Ba$_{2}$Cu$_{2}$Sn (C2/c, monoclinic); DFT (r2SCAN); electrons per atom (filled shells, Ba 5p) 6.0; band centre from the Fermi level (filled shells, Ba 5p) -14.07 eV; electrons per atom (filled shells, Cu 3d) 9.8; band centre from the Fermi level (filled shells, Cu 3d) -2.82 eV; electrons per atom (filled shells, Sn 5s) 1.7; band centre from the Fermi level (filled shells, Sn 5s) -7.05 eV